First-principles data

Calculations on PtAuZn2 (Cmmm) with r2SCAN yield an unscreened Drude plasma frequency ħω_p of 7.20 eV, a lowest of the three principal unscreened plasma energies of 5.97 eV, a lowest plasmon energy ħω_pl of 15.18 eV, a LSPR quality factor −ε′/ε″ (λ = 633 nm) of 0.89, a solar absorptance of an opaque sample of 30 % and a T_lum (film thickness 10 nm) of 37 %.
With r2SCAN, we obtain for Dy2Rh3Si5 (Ibam) an unscreened Drude plasma frequency ħω_p of 2.77 eV, a lowest of the three principal unscreened plasma energies of 2.43 eV, a lowest plasmon energy ħω_pl of 19.28 eV, a solar absorptance of an opaque sample of 48 %, a T_lum (film thickness 10 nm) of 35 % and an energy width ΔE of the hyperbolic window of 0.00 eV.
With r2SCAN, we obtain for Ca6Au5Sn (Immm) an unscreened Drude plasma frequency ħω_p of 4.63 eV, a lowest of the three principal unscreened plasma energies of 4.37 eV, a lowest plasmon energy ħω_pl of 10.79 eV, a LSPR quality factor −ε′/ε″ (λ = 633 nm) of 1.8, a solar absorptance of an opaque sample of 32 % and a T_lum (film thickness 10 nm) of 60 %.
Calculations on YNi2Cu10 (Fmmm) with r2SCAN yield an unscreened Drude plasma frequency ħω_p of 4.57 eV, a lowest of the three principal unscreened plasma energies of 4.12 eV, a LSPR quality factor −ε′/ε″ (λ = 633 nm) of 0.46, a solar absorptance of an opaque sample of 31 %, a T_lum (film thickness 10 nm) of 25 % and an energy width ΔE of the hyperbolic window of 0.00 eV.